According to the Bethe-Salpeter equation (on r2SCAN's bands, from HSE06's gap), CaLaAlO4 (space group I4mm) (gap: HSE06) has a photon energy of the first bright exciton (counted from HSE06's gap) of 4.44 eV.